Calculated properties

Formula, Case, Method, Remark, 0 K thermochemical limit for the reaction [eV]
reaction SiClBr2I(g) + e⁻ → SiClBr2⁺(g) + I(g) + 2e⁻, -, CCSD(T)//ωB97X-D3(BJ), not checked against measurements, 10.62
gas-phase dissociative ionization e⁻ + SiH3(OPh) → SiH3⁺ + OPh + 2 e⁻, -, ωB97M-V//ωB97X-D3(BJ), not checked against measurements, 11.93
gas-phase dissociative ionization e⁻ + Si(CH2SiMe3)(OMe)3 → Si(OMe)3 + CH2SiMe3⁺ (rearranged) + 2 e⁻, -, r2SCAN-D4//ωB97X-D3(BJ), not checked against measurements, 10.43
the gas-phase dissociative electron attachment e⁻ + NOI → NO + I⁻, -, ωB97M-V//ωB97X-D3(BJ), not checked against measurements, -2.50
gas-phase dissociative ionization e⁻ + MoCl4(NCMe)2 → MoCl3(NCMe)2 + Cl⁺ + 2 e⁻, NCMe: acetonitrile, ωB97M-V//ωB97X-D3(BJ), not checked against measurements, 15.76
reaction Co(CO)4(g) + e⁻ → Co(CO)3⁺(g) + CO(g) + 2e⁻, -, r2SCAN-D4//ωB97X-D3(BJ), not checked against measurements, 9.37
gas-phase dissociative electron attachment e⁻ + Zr(NEtMe)2 → Zr(NEtMe) + NEtMe⁻, -, PBE0-D3(BJ)//ωB97X-D3(BJ), not checked against measurements; a ground state's spin is unsure, 3.39
reaction AsO2I(g) + e⁻ → AsOI⁺(g) + O(g) + 2e⁻, -, PBE0-D3(BJ)//ωB97X-D3(BJ), not checked against measurements, 12.47
gas-phase DEA reaction OsI2 + e⁻ → OsI + I⁻, -, PBE0-D3(BJ)//ωB97X-D3(BJ), "not checked against measurements; includes a large, rough spin-orbit shift", 0.10
the gas-phase dissociative ionization e⁻ + AlH(NCO) → Al(NCO)⁺ + H + 2 e⁻, -, r2SCAN-D4//ωB97X-D3(BJ), not checked against measurements, 10.66
gas-phase CF3⁺ formation via e⁻ + CF3CH2CHF2 → CHF2CH2 + CF3⁺ + 2e⁻, "parent molecule: 1,1,1,3,3-pentafluoropropane", CCSD(T)//ωB97X-D3(BJ), -, 13.32
gas-phase ion-pair formation e⁻ + TiCp(OMe)2 → Ti(OMe)2⁺ + Cp⁻ + e⁻, -, r2SCAN-D4//ωB97X-D3(BJ), not checked against measurements, 8.64